[HSE06] Cu2HfP2 (P-3m1), Sc incorporated on the Hf sublattice, site fraction 1/6: substitution energy = -0.56 eV
[SG4] Ca3Zn4 (C2/m), In incorporated on the Zn sublattice (8-fold site), site fraction 1/20 (remark: doubtful: it includes the strain energy of another functional's geometry): substitution energy = -0.46 eV
[PBEsol] β-SrSi2, Ba incorporated on the Sr sublattice, site fraction 1/10: substitution energy = 0.13 eV
[PET-OMAD-S (machine-learned potential)] CdZn5S3Se3 (Cm), B incorporated on the Zn sublattice (site 3 of 5), site fraction 1/15: substitution energy = 2.17 eV
[PBEsol] BN (F-43m), Sn incorporated on the B sublattice, site fraction 1/27: substitution energy = 12.72 eV
[r2SCAN] K2TiO3 (Cmcm), Zr incorporated on the Ti sublattice, site fraction 1/6: substitution energy = -0.02 eV
[mBEEF] Ti5TaAl6 (Cmmm), vanadium incorporated on the Ti sublattice (next to 8 Al, 1 Ta and 3 Ti), site fraction 1/15 (remark: doubtful: it includes the strain energy of another functional's geometry): substitution energy = 0.40 eV
[PBEsol+D3] Mg3Pb5S7Se (Cm), Cl incorporated on the S sublattice (site 7 of 7), site fraction 1/21 (remark: doubtful: it includes the strain energy of another functional's geometry): substitution energy = -0.41 eV
[r2SCAN] NaH2S2O4 (C2), As incorporated on the S sublattice (2-fold site), site fraction 1/8: substitution energy = 1.02 eV
[r2SCAN] Ag2Cu (P3m1), Pd substituting for Ag (site 6 of 6), 1 in 24: substitution energy = -0.47 eV
[SOGGA11] Te4O9 (R-3), Pd incorporated on the Te sublattice (6-fold site), site fraction 1/8 (remark: doubtful: it includes the strain energy of another functional's geometry): substitution energy = 5.79 eV
[optB88-vdW] InGaAlAs3 (C2), Bi incorporated on the As sublattice (next to 1 Al, 1 Ga and 2 In), site fraction 1/18 (remark: doubtful: it includes the strain energy of another functional's geometry): substitution energy = 1.17 eV
[MACE-MPA-0 (machine-learned potential)] Hf6Fe5Rh (C2/m), Ta incorporated on the Hf sublattice (next to 6 Fe, 6 Hf and 2 Rh), site fraction 1/12: substitution energy = 0.57 eV
[HSE06] ordered CuAlS1.5Se0.5 (C2), Pb incorporated on the Al sublattice, site fraction 1/8: substitution energy = 3.29 eV
[r2SCAN] MnBi2S4 (P-1), Al substituting for Mn (site 2 of 2), 1 in 4 (remark: not the ground state): substitution energy = 0.68 eV
[vdW-DF3-opt1] Cd5ZnSe5Te (P1), As incorporated on the Se sublattice (site 2 of 5), site fraction 1/10 (remark: doubtful: it includes the strain energy of another functional's geometry): substitution energy = 1.88 eV